Calculated properties

With harmonic transition-state theory on r²SCAN+rVV10//rev-vdW-DF2, we obtain for the reaction CoCp2* + H* → Co(Cp)* + CpH* on Al/Co-terminated CoAl(110) (remark: the same calculation in rev-vdW-DF2 missed its lab check on barriers; the program warned about an electronic state; the energy of spin polarization is rev-vdW-DF2's; may be too high, as its change with spin is borrowed; the path may rise further; a lower path, on which other bonds change too, may exist; only an estimate, as no saddle converged; the slab's lower magnetic state isn't used) a base-10 logarithm of the per-site forward rate constant in s⁻¹ at 200 °C and unit coverages of -5.8, a base-10 logarithm of the per-site forward rate constant in s⁻¹ at 300 °C and unit coverages of -2.5 and a base-10 logarithm of the per-site forward rate constant in s⁻¹ at 400 °C and unit coverages of -0.2.
Calculations on an O atom (bonded to 1 In and 4 Zn at 1.96 to 2.40 Å) in InGaZnO4 quenched into the amorphous state at 3 K ps⁻¹ (quenched sample no. 5, free of defects) with r²SCAN with semicore states (remark: such values missed their lab check; a learned potential made the glass) yield a NQCC C_Q for ¹⁷O of -2.09 MHz.
With r2SCAN meta-GGA, we obtain for an O atom (bonded to 4 Zn at 1.86 to 2.05 Å) in amorphous oxide of In and Zn in the atomic ratio 1:5 (quenched sample no. 2, free of defects) (remark: such values missed their lab check; a learned potential made the glass) a NQCC C_Q for ¹⁷O of -2.73 MHz and an asymmetry η_Q of the quadrupole coupling tensor of 0.40.
With HSE06 hybrid DFT, we obtain for V_N near the interfaces of Si3N4 on polar-terminated Al0.25Ga0.75N (3.4 Å into the amorphous Si3N4 from interface 1, the metal face, (0001), of Al0.25Ga0.75N against Si3N4, at a site bonded to 3 Si) (remark: one site in one model; includes a wider rearrangement of the stack; this method missed its lab check) a vertical transition level relative to the valence band maximum of Al0.25Ga0.75N, q = 0 → -1 of 3.87 eV, an energy gained by relaxing the defect in charge state -1 from the geometry of charge state 0 of 0.90 eV, a vertical transition level relative to the valence band maximum of Al0.25Ga0.75N, q = -1 → 0 of 2.08 eV, an energy gained by relaxing the defect in charge state 0 from the geometry of charge state -1 of 0.89 eV and a configuration-coordinate difference ΔQ between the 0 and -1 charge states of 2.2 amu^½ Å.
Calculations on an excess Mo atom in non-crystalline SiO2 (lowest-energy site per supercell, averaged over supercells) with PBEsol on r²SCAN geometries (remark: not checked against measurements; a learned potential made the glass; this method may prefer other sites) yield an ε(+/2+) − E_v of 1.97 eV and an ε(0/+) − E_v of 3.09 eV.
Calculations on gaseous SiF2(OSiMe3) (name: difluoro(trimethylsiloxo)silicon) with binary-encounter-Bethe (BEB) theory on Hartree-Fock orbitals with an ωB97M-V threshold (remark: not checked against measurements) yield a 10 eV total electron ionisation (EI) cross-section of 0.0781 Å², a 12 eV total electron ionisation (EI) cross-section of 0.259 Å², a 15 eV total electron ionisation (EI) cross-section of 1.07 Å², a 20 eV total electron ionisation (EI) cross-section of 4.18 Å², a 30 eV total electron ionisation (EI) cross-section of 9.65 Å² and a 50 eV total electron ionisation (EI) cross-section of 14.7 Å².
With scalar-relativistic LDA, we obtain for an isolated neutral O–Sr atom pair (spin-polarized (unrestricted), lowest state found) (remark: unlike r2SCAN's) a number of unpaired electrons (n_α − n_β) at r = 0.35 Å of 0.00 and a number of unpaired electrons (n_α − n_β) at r = 0.5 Å of 0.00.
With PBE0-D3(BJ)//ωB97X-D3(BJ), we obtain for the dissociative attachment process e + SF4 → F + SF3⁻ in the gas phase (remark: not checked against measurements) a thermodynamic threshold (T = 0 K) of 1.11 eV.